Computed values

GaAs(110)/Nb₄N₅ interface | r2SCAN | interface energy: 1.59 J/m²
Pm-3m YZn(110) on Pnma CaSc2O4(101) | r2SCAN+rVV10 with HSE06 band edges (remark: this method failed a lab check: a barrier's change between two metals on one substrate) | electron barrier: 0.78 eV | hole barrier: 4.42 eV
Pt/GaN junction, Pt(001) on GaN(0001), with Be_Ga at the interface, 1.42×10¹⁴ per cm² | r2SCAN (remark: a lone dopant may differ; an idealized interface; this method failed its lab check on Si and Ge) | energy relative to the main interface site (in place of Ga, in the interior of GaN): 0.59 eV | energy relative to the main interface site (in place of Ga, in the fifth atomic layer of GaN): 0.31 eV | energy relative to the main interface site (in place of Ga, in the third atomic layer of GaN): 0.13 eV | energy relative to the main interface site (in place of Ga, in the first atomic layer of GaN): 0.00 eV
GaN(0001)/PdPb₂ interface | r2SCAN | interface energy: 1.43 J/m²